Simulation summary

1. diamond cubic Si (Fd-3m), Au on Si's site next to B on Si's site: DFT-HSE06 net magnetic moment of the defect with charge +1 1 μB
2. monoclinic hafnium dioxide, La(Hf)–Mg(Hf) center: DFT-HSE06 net magnetic moment of the defect with charge -3 0 μB
3. wurtzite gallium(III) nitride (P6_3mc, no. 186), Cd(Ga)–S(N) center: DFT-HSE06 net magnetic moment of the defect with charge +1 1 μB, net magnetic moment of the defect with charge 0 0 μB
4. hafnium zirconate (HfZrO4) (Pc, no. 7), Sc(Hf)–Sr(Hf) center, ordered arrangement of the alloy atoms: DFT-HSE06 (remark: the host may rearrange around Sc_Hf–Sr_Hf(+2); another spin is within 0.1 eV) net magnetic moment of the defect with charge +2 1 μB
5. β-Ga2O3 (C2/m), Al on Ga's site next to Fe on Ga's site: DFT-HSE06 net magnetic moment of the defect with charge 0 5 μB, net magnetic moment of the defect with charge -1 4 μB
6. alpha-quartz silicon dioxide (P3_221, no. 154), C(O)–S(O) center: DFT-HSE06 (remark: C_O–S_O(-2) has rearranged away from the named sites) net magnetic moment of the defect with charge -2 0 μB
7. 4H-carborundum, C(Si)–S(C) center: DFT-HSE06 (remark: C_Si–S_C can rearrange into a lower defect) net magnetic moment of the defect with charge +1 1 μB, net magnetic moment of the defect with charge 0 0 μB